nickel monoaluminide (space group Pm3̄m, #221), ledge along [010] on the (100) surface terminated by the Al layer, stepped (401) surface, terraces 11.4 Å across, non-reconstructed one-layer step, edge termination of second-lowest PBEsol formation energy with chemical potentials halfway between their limits, most undercoordinated atom Al (6 neighbors), Al-enriched by 0.5 atoms per repeat length compared with bulk and terraces / PBEsol (remark: the same calculation in r2SCAN+rVV10 missed its lab check; may include a rearrangement that the flat terrace's cell can't make) / step formation energy per period (chemical potentials midway between the pure elements' limits) 541 meV / step formation energy per length (chemical potentials midway between the pure elements' limits) 188.9 meV/Å / step formation energy per period (Ni-rich, at pure Ni's chemical potential) 880 meV / step formation energy per period (Al-rich, at pure Al's chemical potential) 201 meV
Cu (space group Fm-3m), step along [1-12] on the (110) surface, unreconstructed, one layer high, from the vicinal (7 5 -1) surface with terraces 6.2 Å wide / LDA on rescaled PBEsol geometries (remark: the same calculation in r2SCAN+rVV10 missed its lab check) / step formation energy per period 179 meV / step formation energy per length 41.5 meV/Å
cobalt disilicide, close-packed ledge of type A, with a fourfold microfacet, on (111)-oriented surfaces, C1 (fluorite) structure, non-reconstructed stepped (113) surface, whole Si-Co-Si sandwich outermost, one-layer steps between 5.4 Å terraces, energetically most favourable edge in PBEsol halfway between the chemical potential limits, edge coordination down to 5 at Si, surplus of 1 Si per step period over crystal and terraces / LDA on rescaled PBEsol geometries (remark: the same calculation in r2SCAN+rVV10 missed its lab check) / step formation energy per period (chemical potentials midway between the pure elements' limits) 930 meV / step formation energy per length (chemical potentials midway between the pure elements' limits) 248.7 meV/Å / step formation energy per period (Co-rich, at pure Co's chemical potential) 1391 meV / step formation energy per period (Si-rich, at pure Si's chemical potential) 468 meV
NiSi2, B step (close-packed, with a triangular microfacet) on the (111) surface, fluorite structure, unreconstructed, terrace ending in a whole Si-Ni-Si layer, one layer high, from the vicinal (553) surface with terraces 14.3 Å wide, third lowest-energy edge termination in PBEsol at midway chemical potentials, whose least coordinated atom is Si with 4 neighbours, with 1 more Si atom per period than the crystal and its terraces would have / r2SCAN+rVV10 on rescaled PBEsol geometries (remark: this method missed its lab check) / step formation energy per period (chemical potentials midway between the pure elements' limits) 971 meV / step formation energy per length (chemical potentials midway between the pure elements' limits) 255.5 meV/Å / step formation energy per period (Ni-rich, at pure Ni's chemical potential) 1243 meV / step formation energy per period (Si-rich, at pure Si's chemical potential) 700 meV
WSi2, step along [1-11] on the (110) surface, C11b structure, unreconstructed, one layer high, from the vicinal (3 2 -1) surface with terraces 9.8 Å wide, lowest-energy edge termination in PBEsol at midway chemical potentials, whose least coordinated atom is Si with 5 neighbours, stoichiometric / LDA on rescaled PBEsol geometries (remark: the same calculation in r2SCAN+rVV10 missed its lab check) / step formation energy per period 454 meV / step formation energy per length 100.7 meV/Å
Mo (space group Im-3m), step along [001] on the (110) surface, unreconstructed, one layer high, from the vicinal (750) surface with terraces 13.3 Å wide / PBEsol (remark: the same calculation in r2SCAN+rVV10 missed its lab check) / step formation energy per period 673 meV / step formation energy per length 215.3 meV/Å
molybdenum disilicide, step running along the [11̄0] direction on the (110) facet, C11b structure, unreconstructed, one layer high, from the vicinal (2 2 -1) surface with terraces 15.6 Å wide, third lowest-energy edge termination in PBEsol at midway chemical potentials, whose least coordinated atom is Mo with 5 neighbours, with 1 fewer Si atom per period than the crystal and its terraces would have / RPBE on rescaled PBEsol geometries (remark: the same calculation in r2SCAN+rVV10 missed its lab check) / step formation energy per period (chemical potentials midway between the pure elements' limits) 1177 meV / step formation energy per length (chemical potentials midway between the pure elements' limits) 257.8 meV/Å / step formation energy per period (Mo-rich, at pure Mo's chemical potential) 828 meV / step formation energy per period (Si-rich, at pure Si's chemical potential) 1526 meV
iridium (space group Fm3̄m, #225), close-packed ledge of type A, with a fourfold microfacet, on (111)-oriented surfaces, unreconstructed, monatomic step, from vicinal (223), terrace width 11.0 Å / LDA on rescaled PBEsol geometries (remark: the same calculation in r2SCAN+rVV10 missed its lab check) / step formation energy per period 742 meV / step formation energy per length 274.2 meV/Å
TiN (space group Fm-3m), step along [010] on the (100) surface, unreconstructed, one layer high, from the vicinal (201) surface with terraces 4.2 Å wide / RPBE on rescaled PBEsol geometries (remark: the same calculation in r2SCAN+rVV10 missed its lab check) / step formation energy per period 991 meV / step formation energy per length 231.6 meV/Å
metallic rhodium (space group Fm3̄m, #225), step running along the [011] direction on the (100) facet, unreconstructed, monatomic step, from vicinal (3 1̄ 1), terrace width 4.0 Å / PBEsol (remark: the same calculation in r2SCAN+rVV10 missed its lab check) / step formation energy per period 251 meV / step formation energy per length 93.9 meV/Å
metallic lead (space group Fm3̄m, #225), step running along the [011] direction on the (100) facet, unreconstructed, monatomic step, from vicinal (9 1̄ 1), terrace width 15.7 Å / PBEsol (remark: the same calculation in r2SCAN+rVV10 missed its lab check; not converged with the slab's thickness or the k-mesh) / step formation energy per period 63 meV / step formation energy per length 18.1 meV/Å
RuAl (space group Pm-3m), step along [011] on the Al-ended (100) surface, unreconstructed, one layer high, from the vicinal (5 -1 1) surface with terraces 10.5 Å wide, third lowest-energy edge termination in PBEsol at midway chemical potentials, whose least coordinated atom is Al with 7 neighbours, with 1 fewer Al atom per period than the crystal and its terraces would have / PBEsol (remark: the same calculation in r2SCAN+rVV10 missed its lab check) / step formation energy per period (chemical potentials midway between the pure elements' limits) 2325 meV / step formation energy per length (chemical potentials midway between the pure elements' limits) 552.1 meV/Å / step formation energy per period (Ru-rich, at pure Ru's chemical potential) 1711 meV / step formation energy per period (Al-rich, at pure Al's chemical potential) 2939 meV
aluminum (space group Fm3̄m, #225), close-packed ledge of type A, with a fourfold microfacet, on (111)-oriented surfaces, unreconstructed, monatomic step, from vicinal (112), terrace width 6.6 Å / RPBE on rescaled PBEsol geometries (remark: the same calculation in r2SCAN+rVV10 missed its lab check; not converged with the slab's thickness or the k-mesh) / step formation energy per period 221 meV / step formation energy per length 76.9 meV/Å
scandium trialuminide, close-packed step with a triangular microfacet (type B) between (111) terraces, L12 structure, unreconstructed, one layer high, from the vicinal (221) surface with terraces 8.3 Å wide, second lowest-energy edge termination in PBEsol at midway chemical potentials, whose least coordinated atom is Al with 7 neighbours, with 0.33 fewer Sc atoms per period than the crystal and its terraces would have / PBEsol (remark: the same calculation in r2SCAN+rVV10 missed its lab check) / step formation energy per period (chemical potentials midway between the pure elements' limits) 629 meV / step formation energy per length (chemical potentials midway between the pure elements' limits) 109.2 meV/Å / step formation energy per period (Al-rich, at pure Al's chemical potential) 315 meV / step formation energy per period (Sc-rich, at pure Sc's chemical potential) 943 meV
ruthenium metal (space group P6₃/mmc, #194), close-packed ledges of alternating A and B character on the (0001) surface plane, non-reconstructed (011̄9) vicinal with single-height steps separating terraces of width 10.5 Å, per-step average over the alternating pair / RPBE on rescaled PBEsol geometries (remark: the same calculation in r2SCAN+rVV10 missed its lab check) / step formation energy per period 510 meV / step formation energy per length 186.8 meV/Å